First-principles data

## MoF5(H2O)²⁻ (aq), oct., spin mult. 4
B3LYP-D4/C-PCM with 12 explicit outer waters results
mean bond length from Mo to F: 2.068 Å
mean bond length from Mo to water: 2.162 Å
number of hydrogen bonds donated to the outer waters: 2
number of hydrogen bonds accepted from the outer waters: 7

## InF3(01-12) slab, ligand transfer F* + Hhfac → hfac* + HF, which hands hfac to a top In atom (originally bonded to 6 F), 1.17 nm² slab cell
r2SCAN+rVV10 results
remark: the product has a lower form
length of the new O-In bond in the product: 2.11 Å

## pristine p(2×2)-reconstructed Ge(100) with buckled dimers, C atom (in C3H9Si; bonded to 3 H and Si; one of 3 alike) of the adsorbed product of the step SiMe3(NMe2) → SiMe3* + NMe2*, surface concentration Γ = 0.78 nm⁻²
PBEsol ΔSCF on r2SCAN+rVV10 geometries results
remark: its lab check passed, but had no case like this; the product may have lower forms
core-level C 1s binding energy (from the vacuum level of the adsorbate-free surface, calibrated to one measured line): 288.74 eV

## gas-phase dissociation InF3(PMe3) → InF2(PMe3) + F
PBE0-D3(BJ)//ωB97X-D3(BJ) results
remark: not checked against measurements
bond dissociation energy at 0 K: 4.70 eV

## cyclo[C(CH2CH3)(SiH)CHCHCHCH] ring on the Ru/Si termination of CsCl-type RuSi(110)
r2SCAN+rVV10//rev-vdW-DF2 results
remark: the same calculation in rev-vdW-DF2 missed its lab check
formation energy (against CH4(g), SiH4(g) and H2(g)): 6.17 eV

## cobalt disilicide (Fm-3m, No. 225), Ni_Si defect
RPBE + defect scattering theory results
remark: not checked against measurements
residual resistivity in the dilute limit: 24.8 μΩ cm per at.%

## clean (-111) face of ZrO2 in the monoclinic phase, Si atom (bonded to N and 3 C; one of 2 alike) of intact adsorbed SiMe3(NHSiMe3), surface concentration Γ = 0.75 nm⁻²
r2SCAN+rVV10 results
remark: at best metastable, as a reacted form is lower
bond length Si-N: 1.79 Å
shortest bond length Si-C: 1.86 Å
longest bond length Si-C: 1.88 Å
height above the adsorbate-free surface's top heavy atom: 2.7 Å

## silicon, Os_i defect, most favourable atomic arrangement for each defect charge
HSE06 results
change in formation energy at a hydrostatic volume change of -1.5% (charge +2, Fermi level at the valence band top): 24 meV
change in formation energy at a hydrostatic volume change of +1.5% (charge +2, Fermi level at the valence band top): -20 meV

## S–Br pair (neutral atoms, isolated), lowest state found, referenced to the free atoms
scalar-relativistic ωB97M-V results
remark: not checked against measurements
interaction energy (1.1 Å apart): 69.25 eV
interaction energy (1.2 Å apart): 43.96 eV
interaction energy (1.3 Å apart): 26.93 eV
interaction energy (1.4 Å apart): 15.69 eV
interaction energy (1.5 Å apart): 8.383 eV
interaction energy (1.6 Å apart): 3.714 eV

## amorphous In-Ga oxide (In:Ga = 1:1), In atom (bonded to 6 O at 2.10 to 2.40 Å), defect-free, quenched sample 4
HSE06 on r2SCAN geometries results
remark: such values missed their lab check, which had only other elements; a learned potential made the glass
quadrupole coupling C_Q of ¹¹⁵In: 167 MHz

## ε-SnCu3 (Pmmn, No. 59), with b the longer of the a and b axes
HSE06 results
remark: not checked against measurements
ballistic conductance per area (across the (001) plane): 0.714 ×10¹⁵ S/m²
ballistic conductance per area (across the (100) plane): 0.733 ×10¹⁵ S/m²
ballistic conductance per area (across the (010) plane): 0.776 ×10¹⁵ S/m²
ballistic conductance per area (across the (110) plane): 0.778 ×10¹⁵ S/m²
ballistic conductance per area (across the (101) plane): 0.765 ×10¹⁵ S/m²
ballistic conductance per area (across the (011) plane): 0.738 ×10¹⁵ S/m²

## gallium nitride (P63mc, No. 186), hexagonal wurtzite, shear plane (10-10), shear direction [0001], cell otherwise free to deform
RPBE results
remark: the same calculation in r2SCAN missed its lab check; in r2SCAN an instability sets in before the peak; the crystal gives way abruptly
ideal shear strength (first peak of the true stress): 22.8 GPa

## gas-phase dissociation MoO2Cl2(py)⁺ (rearranged) → MoO2Cl(py) + Cl⁺, py: pyridine
ωB97M-V//ωB97X-D3(BJ) results
remark: not checked against measurements
dissociation energy at 0 K: 6.99 eV

## CH4 adsorbed on Mo(110)
rev-vdW-DF2 results
zero-point energy change on adsorption: 0.01 eV
net Bader charge on the adsorbate: -0.04 e
work function change on adsorption (one adsorbate per 1.12 nm²): -0.13 eV
highest harmonic wavenumber of the adsorbate: 3056 cm-1

## gaseous InBr2I, name: dibromoiodoindium
ωB97X-D3(BJ) results
zero-point energy: 0.061 eV

## wurtzite AlN with Ca on 4.17% of the cation sites and Si on 4.17% of the cation sites, stress-free, one quasi-random Al44Ca2Si2N48 cell
HSE06 results
static permittivity perpendicular to c (at fixed strain): 7.96
static permittivity along c (at fixed strain): 9.43

## gaseous TaCl3(NEtMe)⁺, singlet, cation of: trichloro(ethylmethylamido)tantalum
ωB97X-D3(BJ) results
shortest Ta-Cl distance (center to ligand): 2.219 Å
longest Ta-Cl distance (center to ligand): 2.241 Å
Ta-N distance: 1.872 Å
Cl-Ta-Cl angle: 111 degrees
smallest Cl-Ta-N angle: 107 degrees
largest Cl-Ta-N angle: 108 degrees

## W(110) surface reaction step WBr5(s) + Si(CH3)3(s) → WBr4(s) + SiBr(CH3)3(s), with (s) denoting an adsorbed surface species
RPBE//rev-vdW-DF2 results
remark: this method puts whole depositions too far uphill
reaction energy (each species adsorbed separately): 0.06 eV

## the reaction CH* → C* + H* on Mo/Si-terminated tetragonal MoSi2(110)
RPBE//rev-vdW-DF2 results
remark: not checked against measurements
reaction energy (each species adsorbed separately): 0.94 eV

## bare TiN(100), reaction Si(nPr)(OMe)3 → C6H15O3Si* + H* (by C-H scission, with the H going to the surface's N; Si(nPr)(OMe)3 = trimethoxy(propyl)silane), 1.16 nm² cell
optB88-vdW//r2SCAN+rVV10 results
remark: not checked against measurements
reaction energy (from the separated reactants to the adsorbed products): -0.81 eV

## SiF2N(CH3)2 surface species on a NbSi2(10-12) slab with silicon termination
RPBE//rev-vdW-DF2 results
remark: the same calculation in rev-vdW-DF2 missed its lab check
formation energy (against CH4(g), NH3(g), SiH4(g), HF(g) and H2(g)): -0.90 eV

## theta-Al2O3 (C2/m), vacancy of Al next to a vacancy of O, charge 0, spin 1/2, on the Al site with 4 O at a mean 1.77 Å and the O site with 3 Al at a mean 1.83 Å, about Cs symmetry, nucleus: Al with 4 O at 1.73 to 1.80 Å, 3.21 Å from the atom with the most spin
r2SCAN on HSE06 geometries results
net spin on the atom (in its Voronoi cell): -0.001 electrons

## Pca21-phase Hf0.5Zr0.5O2 with Mo on 12.5% and vacancies on 6.25% of the cation sites, the vacancies compensating the dopant charge, fully relaxed, one Zr14Hf12Mo4O64 SQS, uniform shift-across (SA) switching path through Pbcm, O passing through the cation planes
HSE06 on r2SCAN+rVV10 geometries results
calculated band gap (at the transition state): 2.55 eV

## cubic yttrium oxide (Ia-3, No. 206), (V_O + V_O) complex, charge -1, spin 1/2, about C2 symmetry, nucleus: Y with 5 O at 2.28 to 2.31 Å, 3.96 Å from the atom with the most spin, mean of 2 alike
DD-PBE0 on HSE06 geometries results
remark: hardly checked against measurements for such a metal; the orbital term is left out, and may be large; the isotropic part lacks core polarization
isotropic ⁸⁹Y hyperfine coupling a: -39.3 MHz
axial ⁸⁹Y hyperfine coupling b (A∥ = a + 2b): -2.12 MHz